Calculated properties

1. cubic LiPtIn<sub>2</sub> [Fm-3m, No. 225], at the r2SCAN equilibrium geometry: PBEsol + Boltzmann transport with a constant mean free path (remark: the same calculation in r2SCAN missed its lab check) ordinary weak-field Hall coefficient at 295 K (negative if electron-like) 2.69 ×10⁻¹⁰ m³/C